Calculated properties

We ran collision-limit rate theory on PBE0-D3(BJ)//ωB97X-D3(BJ) on the ligand-exchange pathway from WH3Cl3 + BH3 to WH4Cl2 + BH2Cl in the gas phase (remark: not checked against measurements; no saddle was found, and the real rate may be far lower; the path was sought to a higher form of the product, so it may be slower) and found that its log10 of an upper limit on the rate constant (cm³ molecule⁻¹ s⁻¹) at 100 °C in the high-pressure limit is -9.5, its log10 of an upper limit on the rate constant (cm³ molecule⁻¹ s⁻¹) at 200 °C in the high-pressure limit is -9.3, its log10 of an upper limit on the rate constant (cm³ molecule⁻¹ s⁻¹) at 300 °C in the high-pressure limit is -9.3 and its log10 of an upper limit on the rate constant (cm³ molecule⁻¹ s⁻¹) at 400 °C in the high-pressure limit is -9.2.
When the ligand-exchange pathway from RhCl(CO)2 + Ga(CH3)3 to Rh(CH3)(CO)2 + Ga(CH3)2Cl in the gas phase is calculated with collision-limit rate theory on ωB97M-V//ωB97X-D3(BJ) (remark: not checked against measurements; no saddle was found, and the real rate may be far lower; the pair may be trapped as a complex), the log10 of an upper limit on the rate constant (cm³ molecule⁻¹ s⁻¹) at 100 °C in the high-pressure limit is -9.6, the log10 of an upper limit on the rate constant (cm³ molecule⁻¹ s⁻¹) at 200 °C in the high-pressure limit is -9.5, the log10 of an upper limit on the rate constant (cm³ molecule⁻¹ s⁻¹) at 300 °C in the high-pressure limit is -9.5 and the log10 of an upper limit on the rate constant (cm³ molecule⁻¹ s⁻¹) at 400 °C in the high-pressure limit is -9.5.
We ran collision-limit rate theory on ωB97M-V//ωB97X-D3(BJ) on the protonolysis reaction Ru(CH3O)F4(g) + CH3OH(g) → Ru(CH3O)2F3(g) + HF(g) (remark: this method missed its lab check on rates; no saddle was found, and the real rate may be far lower; a ground state's spin is unsure; needs a change of spin, so may be far slower) and found that its log10 of an upper bound on the rate constant in cm³ molecule⁻¹ s⁻¹ (100 °C, quartet path, high-pressure limit) is -9.4, its log10 of an upper bound on the rate constant in cm³ molecule⁻¹ s⁻¹ (200 °C, quartet path, high-pressure limit) is -9.4, its log10 of an upper bound on the rate constant in cm³ molecule⁻¹ s⁻¹ (300 °C, quartet path, high-pressure limit) is -9.4 and its log10 of an upper bound on the rate constant in cm³ molecule⁻¹ s⁻¹ (400 °C, quartet path, high-pressure limit) is -9.5.
We ran collision-limit rate theory on PBE0-D3(BJ)//ωB97X-D3(BJ) on the ligand-exchange pathway from Mo(CH2CHCH2)4 + AlCl3 to Mo(CH2CHCH2)3Cl + Al(CH2CHCH2)Cl2 in the gas phase (remark: not checked against measurements; no saddle was found, and the real rate may be far lower; one step's saddle wasn't found in DFT) and found that its log10 of an upper limit on the rate constant (cm³ molecule⁻¹ s⁻¹) at 100 °C in the high-pressure limit is -15.3, its log10 of an upper limit on the rate constant (cm³ molecule⁻¹ s⁻¹) at 200 °C in the high-pressure limit is -13.4, its log10 of an upper limit on the rate constant (cm³ molecule⁻¹ s⁻¹) at 300 °C in the high-pressure limit is -12.1 and its log10 of an upper limit on the rate constant (cm³ molecule⁻¹ s⁻¹) at 400 °C in the high-pressure limit is -11.3.
We ran collision-limit rate theory on ωB97M-V//ωB97X-D3(BJ) on the gas-phase ligand exchange Ni(CH2CHCH2)Cp + Ga(CH3)3 → Ni(CH3)Cp + Ga(CH2CHCH2)(CH3)2 (remark: not checked against measurements; no saddle was found, and the real rate may be far lower; part of the path wasn't followed, so the barrier may be higher; one step's saddle wasn't found in DFT; needs a change of spin, so may be far slower) and found that its log10 of the upper-bound rate coefficient in cm³/(molecule·s) at the high-pressure limit (HPL) for the singlet route at 100 °C is -21.7, its log10 of the upper-bound rate coefficient in cm³/(molecule·s) at the high-pressure limit (HPL) for the singlet route at 200 °C is -18.6, its log10 of the upper-bound rate coefficient in cm³/(molecule·s) at the high-pressure limit (HPL) for the singlet route at 300 °C is -16.5 and its log10 of the upper-bound rate coefficient in cm³/(molecule·s) at the high-pressure limit (HPL) for the singlet route at 400 °C is -15.1.
We ran collision-limit rate theory on ωB97M-V//ωB97X-D3(BJ) on the ligand-exchange pathway from TiH2F2 + AlH3 to TiH3F + AlH2F in the gas phase (remark: not checked against measurements; no saddle was found, and the real rate may be far lower; the pair may be trapped as a complex) and found that its log10 of an upper limit on the rate constant (cm³ molecule⁻¹ s⁻¹) at 100 °C in the high-pressure limit is -14.8, its log10 of an upper limit on the rate constant (cm³ molecule⁻¹ s⁻¹) at 200 °C in the high-pressure limit is -13.5, its log10 of an upper limit on the rate constant (cm³ molecule⁻¹ s⁻¹) at 300 °C in the high-pressure limit is -12.7 and its log10 of an upper limit on the rate constant (cm³ molecule⁻¹ s⁻¹) at 400 °C in the high-pressure limit is -12.1.
We ran collision-limit rate theory on PW6B95-D3(BJ)//ωB97X-D3(BJ) on the gas-phase ligand exchange AlH(C2H5)(CH3) + Zn(C2H5)2 → AlH(C2H5)2 + Zn(C2H5)(CH3) (remark: not checked against measurements; no saddle was found, and the real rate may be far lower) and found that its log10 of an upper limit on the rate constant (cm³ molecule⁻¹ s⁻¹) at 100 °C in the high-pressure limit is -9.8, its log10 of an upper limit on the rate constant (cm³ molecule⁻¹ s⁻¹) at 200 °C in the high-pressure limit is -9.8, its log10 of an upper limit on the rate constant (cm³ molecule⁻¹ s⁻¹) at 300 °C in the high-pressure limit is -9.8 and its log10 of an upper limit on the rate constant (cm³ molecule⁻¹ s⁻¹) at 400 °C in the high-pressure limit is -9.7.
When the gas-phase protolysis Al(CH3CH(CH3)O)(CH3)2 + CH3C(O)OH → Al(CH3C(O)O)(CH3)2 + CH3CH(CH3)OH is calculated with collision theory for hard spheres 5 Å across (remark: not checked against measurements; no saddle was found, and the real rate may be far lower), the log10 of an upper limit on the rate constant (cm³ molecule⁻¹ s⁻¹) at 100 °C in the high-pressure limit is -9.5, the log10 of an upper limit on the rate constant (cm³ molecule⁻¹ s⁻¹) at 200 °C in the high-pressure limit is -9.4, the log10 of an upper limit on the rate constant (cm³ molecule⁻¹ s⁻¹) at 300 °C in the high-pressure limit is -9.4 and the log10 of an upper limit on the rate constant (cm³ molecule⁻¹ s⁻¹) at 400 °C in the high-pressure limit is -9.3.
We ran collision-limit rate theory on CCSD(T)//ωB97X-D3(BJ) on the ligand-exchange pathway from Ti(C2H5)2F2 + Zn(C2H5)2 to Ti(C2H5)3F + Zn(C2H5)F in the gas phase (remark: not checked against measurements; no saddle was found, and the real rate may be far lower) and found that its log10 of an upper limit on the rate constant (cm³ molecule⁻¹ s⁻¹) at 100 °C in the high-pressure limit is -25.1, its log10 of an upper limit on the rate constant (cm³ molecule⁻¹ s⁻¹) at 200 °C in the high-pressure limit is -21.7, its log10 of an upper limit on the rate constant (cm³ molecule⁻¹ s⁻¹) at 300 °C in the high-pressure limit is -19.6 and its log10 of an upper limit on the rate constant (cm³ molecule⁻¹ s⁻¹) at 400 °C in the high-pressure limit is -18.0.